First-principles data

compound; symmetry; case; theory; result
CuAu-type GaInAs₂; -; under biaxial strain of +1.5% in the (001) plane; GGA-PBEsol; volume 26 Å³/atom
Al₂SnSiO₆; R3; at the lattice parameters of SnAl₂GeO₆; GGA-PBEsol; calculated smallest direct gap 2.214 eV